Within GGA-PBEsol, the (11-20) surface of Ti2In (P63/mmc) (7.0 Å film) is found to have a DOS within ~0.2 eV of EF of 1.669 states/eV per atom.
Within vdW-DF-cx, CaPd2GaGe (100) (P4/nmm) (slab thickness = 8.3 Å) is found to have a DOS within ~0.2 eV of EF of 0.536 states/eV per atom.